DFT results

- beta-Si3N4 (P6_3/m, #176), C_Si-P_Si pair, charge +1, atom: N with 1 P at 1.55 Å and 1 Si at 1.67 Å, 1.5 Å from the defect: r2SCAN ground-state Bader charge of N -2.13 e, change in N Bader charge relative to the perfect crystal 0.18 e